## 4H-carborundum, B–F defect pair (B_C–F_i), 4H polytype, charge -1, spin 1/2, on the quasi-cubic site of C, about Cs symmetry, nucleus: Si with 3 C at 1.88 to 1.90 Å and 1 B at 1.91 Å, 1.91 Å from the atom with the most spin
HSE06 results
remark: this charge is never the stable one; the isotropic part lacks core polarization
smallest-magnitude principal value of the ²⁹Si hyperfine tensor: -19.8 MHz
²⁹Si principal hyperfine coupling constant (intermediate in magnitude): -20.5 MHz
²⁹Si principal hyperfine coupling constant of largest magnitude: -52.1 MHz